Calculated properties

Calculations on ordered Si0.75Ge0.25S2 [P1, triclinic] with HSE06+D3(BJ) yield a hole mass (harmonic mean over directions) of 1.426 m_e.
With SevenNet-l3i5 (machine-learned potential), we obtain for Se-site N (N(Se)) in Zr3Zn4Se [I4/mcm, tetragonal] (substituted fraction x = 1/4) a substitution energy of 0.16 eV.
With PBEsol, we obtain for FeCo3Ga2 [P4/mmm, tetragonal] an elastic constant C13 of 171.7 GPa, an elastic constant C33 of 264.1 GPa, an elastic constant C44 of 129.5 GPa, a largest spin moment on one atom of 2.815 μB, a Poisson's ratio (Hill average) of 0.317 and a longitudinal speed of sound in a polycrystal of 5.917 km/s.
With optB88-vdW, we obtain for a neutral Pd vacancy (V(Pd)) (site 3 of 5) in ScPd14Zn [P4/mmm, tetragonal] (32 atoms per supercell) a density of states within about 0.4 eV of the Fermi level of 1.121 states/eV per atom.
With PBEsol, we obtain for a (110) film of HfAu2Zn (about 9 Å thick, with Zr for the outermost Hf) a mean distance to the nearest neighbour of 2.757 Å, a height between the outermost atoms of 7.278 Å and a distance from a replaced site to the nearest atom of the rest of the film of 2.793 Å.
With HSE06, we obtain for a neutral Bi vacancy (V(Bi)) (site 2 of 2) in bismuth triselenide (Bi2Se3) [P-1, triclinic] (30 atoms per supercell) (remark: doubtful: the k-mesh, or the interpolation on it, may be too coarse) a theoretical widest gap near the Fermi level of 1.415 eV. Experimentally, undoped Bi2Se3 (tetradymite, R-3m) has a band gap of 0.27 eV (298 K).
With HSE06, we obtain for La5Lu3Si8O28 [P1] a theoretical band gap of 6.53 eV.
Calculations on a neutral As vacancy (V(As)) (site 1 of 7) in Ga4Al4As7Sb [Cm, monoclinic] (32-atom supercell, elemental reference states) with GAM (remark: doubtful) yield a defect formation energy of 2.85 eV.
Calculations on the (110) surface of YZr2Ga [Cmcm] (8.3 Å film) with HSE12s yield a density of states within about 0.2 eV of the Fermi level of 0.843 states/eV per atom.
Calculations on a (110) film of LaY4Au5 (about 10 Å thick) with HSEsol yield a work function of 3.27 eV.
Calculations on ScAlTa2O8 [Cmmm] with PBEsol yield a theoretical band gap of 2.34 eV.
Calculations on MoAl4 [Cm, monoclinic] with AM05 yield a density of states within about 0.4 eV of the Fermi level of 0.372 states/eV per atom.
Calculations on the (001) facet of Ti2BN [Cmcm, orthorhombic] (4.5 Å thick) with HISS (remark: doubtful: it includes the strain energy of another functional's geometry) yield a surface energy of 3.13 J/m2.
With SCAN+rVV10, we obtain for LaAuO [R-3m, rhombohedral] a theoretical smallest direct gap of 1.606 eV.
With PBEsol+D3, we obtain for Na2TeI6 [R-3, rhombohedral] a bulk modulus of 17 GPa.
With HSE06, we obtain for a neutral Nb antisite on the Ta site (Nb(Ta)) (site 1 of 2) in HfTa2Nb5N8 [P1, triclinic] (32-atom supercell, elemental reference states) (remark: doubtful: it includes the strain energy of another functional's geometry) a defect formation energy of -0.24 eV.